Simulation summary

crystal, functional, energy relative to the initial configuration [eV]
"Si: the Si(001) surface with 1 B and 2 Ga added, structure cca769", PBEsol, -2.93